GaAs, vacancy-arsenic pair (Vac(Ga)–As(Ga)), charge 0, spin 1/2, about C1 symmetry, nucleus: As with 3 Ga at 2.42 to 2.45 Å, 3.66 Å from the atom with the most spin by PBEsol on HSE06 geometries (remark: probably depends on the cell's size; the isotropic part lacks core polarization; in a test radical the isotropic part was over 25% off the all-electron value) → ⁷⁵As isotropic hyperfine coupling constant a_iso 43.3 MHz, ⁷⁵As anisotropic HFCC (A∥ − A_iso)/2 11.4 MHz